Simulation summary

DFT (r2SCAN) gives orthorhombic Co3Sr2O5 (Cmmm, orthorhombic) a density of 5.438 g cm⁻³, a mean nearest-neighbour distance of 2.030 Å, a length of lattice vector a of 3.849 Å, a lattice parameter b of 19.46 Å, a c-axis lattice parameter of 3.523 Å and a mean distance between the cobalt site and the 4 closest atoms of 1.923 Å.
DFT (r2SCAN) gives HfPd8 (I4/mmm) a density of 12.40 g cm⁻³, a mean nearest-neighbour distance of 2.775 Å, a length of lattice vector a of 8.361 Å, a c-axis lattice parameter of 3.947 Å and a mean distance between the hafnium site and the 12 closest atoms of 2.780 Å.
DFT (r2SCAN) predicts that orthorhombic Co2MoHfSi4 (Pmmm, orthorhombic) has a density of 7.981 g cm⁻³, a mean nearest-neighbour distance of 2.541 Å, a length of lattice vector a of 3.961 Å, a lattice parameter b of 3.965 Å, a c-axis lattice parameter of 6.686 Å and a mean distance between the cobalt site and the 14 closest atoms of 2.761 Å.
DFT (r2SCAN) gives Zr2CuAu3 (P4mm) a density of 12.89 g cm⁻³, a mean nearest-neighbour distance of 2.815 Å, a length of lattice vector a of 3.516 Å, a c-axis lattice parameter of 8.721 Å and a mean distance between the copper site and the 10 closest atoms of 2.847 Å.
DFT (r2SCAN) predicts that rhombohedral Ga5InBP7 (R3m, rhombohedral) has a density of 4.144 g cm⁻³, a mean nearest-neighbour distance of 2.292 Å, a length of lattice vector a of 3.815 Å, a c-axis lattice parameter of 65.90 Å and an average distance from the P site to its first coordination shell of 2.344 Å.
DFT (r2SCAN) gives orthorhombic InCu3CaS4 (Ama2, orthorhombic) a density of 4.469 g cm⁻³, a mean nearest-neighbour distance of 2.384 Å, a length of lattice vector a of 10.29 Å, a lattice parameter b of 10.39 Å, a c-axis lattice parameter of 6.585 Å and a mean distance between the calcium site and the 16 closest atoms of 3.366 Å.
rev-vdW-DF2 gives NbSe2 (R3m) a density of 6.452 g cm⁻³, a mean nearest-neighbour distance of 2.607 Å, a length of lattice vector a of 3.456 Å, a c-axis lattice parameter of 37.44 Å and a mean distance between the niobium site and the 6 closest atoms of 2.607 Å. Experiment gives NbSe2 (hexagonal, P63/mmc) a density of 6.3 g/cm³ (298 K).
DFT-PBEsol gives monoclinic Zn2SrRb2S4 (C2/m, monoclinic) a density of 3.711 g cm⁻³, a mean nearest-neighbour distance of 2.603 Å, a length of lattice vector a of 15.62 Å, a lattice parameter b of 4.028 Å, a c-axis lattice parameter of 7.891 Å and an angle between the a and c axes of the conventional cell of 111.1 degrees.
hybrid DFT (HSE06) predicts that PbMg7S6Se2 (P3m1) has a density of 3.038 g cm⁻³, a mean nearest-neighbour distance of 2.494 Å, a length of lattice vector a of 4.092 Å, a c-axis lattice parameter of 27.42 Å and a mean distance between the lead site and the 4 closest atoms of 2.827 Å.
DFT (r2SCAN) predicts that Pu2C3-type diyttrium tricarbide (+1.6% uniaxial strain along [001]) has a density of 5.022 g cm⁻³, a mean nearest-neighbour distance of 1.799 Å, a shortest C–neighbor distance in the first coordination shell of 1.330 Å, a maximum first-shell C–neighbour separation r_max of 1.338 Å and an average transverse strain of -0.295 %. In the lab, Y2C3 (Pu2C3 type, I-43d) shows a density of 5.09 g/cm³ (X-ray density; prepared at 70 kbar, 1300 C, X-ray diffraction).
hybrid DFT (HSE06) predicts that cubic aluminium nitride (Fm-3m, cubic) (-1.5% uniaxial strain along [001]) has a density of 4.184 g cm⁻³, a mean nearest-neighbour distance of 1.985 Å, a shortest Al–neighbor distance in the first coordination shell of 1.985 Å, a maximum first-shell Al–neighbour separation r_max of 2.024 Å and an average transverse strain of 0.431 %. In the lab, unstrained AlN (phase not stated) shows a density of 3.26 g/cm³ (298 K, hexagonal).
DFT (r2SCAN) predicts that tetragonal PdRu9Fe2 (P4/mmm, tetragonal) (remark: doubtful) has a density of 11.58 g cm⁻³, a mean nearest-neighbour distance of 2.644 Å, a length of lattice vector a of 3.783 Å, a c-axis lattice parameter of 11.30 Å and a mean distance between the palladium site and the 12 closest atoms of 2.700 Å.
DFT (r2SCAN) gives hexagonal ordered Sn2BTe0.5Se0.5 (P-6m2, hexagonal) a density of 7.025 g cm⁻³, a mean nearest-neighbour distance of 2.637 Å, a length of lattice vector a of 3.749 Å, a c-axis lattice parameter of 13.65 Å and a mean distance between the boron site and the 6 closest atoms of 2.502 Å.
DFT-PBEsol predicts that CrNi2Ga (Pm-3m) (remark: not the ground state) has a density of 8.491 g cm⁻³, a mean nearest-neighbour distance of 2.456 Å, a length of lattice vector a of 5.719 Å and a mean distance between the gallium site and the 8 closest atoms of 2.497 Å.
DFT (r2SCAN) gives tetragonal ordered CaAl0.5Ga0.5N (P4mm, tetragonal) a density of 3.563 g cm⁻³, a mean nearest-neighbour distance of 2.028 Å, a length of lattice vector a of 3.549 Å, a c-axis lattice parameter of 7.582 Å and an average distance from the Al site to its first coordination shell of 1.791 Å.
hybrid DFT (HSE06) predicts that trigonal Sc2LuY3O9 (P3m1, trigonal) has a density of 5.961 g cm⁻³, a mean nearest-neighbour distance of 2.205 Å, a length of lattice vector a of 3.555 Å, a c-axis lattice parameter of 17.19 Å and a mean distance between the yttrium site and the 7 closest atoms of 2.343 Å.